ordered Al₀.₅Ga₀.₅N (Pmc2₁, #26)
functional: DFT-LDA
remark: doubtful: it includes the strain energy of another functional's geometry
enthalpy of mixing ΔH_mix from the P63mc end members GaN and AlN: 2.839 meV atom⁻¹

ordered Al₀.₇₅Ga₀.₂₅N (P6₃mc, #186)
functional: MACE-MPA-0 (machine-learned potential)
enthalpy of mixing ΔH_mix from the P63mc end members GaN and AlN: 1.980 meV atom⁻¹